DFT results

Compound	Case	Method	Remark	Result
(111) surface of silicon with every outermost atom terminated by a single hydrogen atom	etch step (*Si)3Si(OH) + HF(g) → (*Si)2SiF(OH) + *SiH (HF breaking the Si-Si back bond), simulation cell of 1.15 nm²	RPBE//r²SCAN+rVV10	r2SCAN+rVV10 missed its lab check on barriers	activation barrier (from the adsorbed state) 2.01 eV; transition-state energy (relative to the separated reactants) 1.79 eV; reverse barrier 1.78 eV
amorphous SiO₂ with 4.1 OH per 100 Å² of surface	reaction O-H* + Mo(PhEt)2 → O-Mo(PhEt)(PhEt·H)* (Mo(PhEt)2 = bis(ethylbenzene)molybdenum), A = 1.45 nm² per cell	r²SCAN+rVV10	this method missed its lab check on barriers; a lower path may exist; an approximate top, which may be no true saddle; one patch of a glass that a learned potential made; the slab has a lower form	activation barrier (from the adsorbed state) 1.15 eV; transition-state energy (relative to the separated reactants) -0.10 eV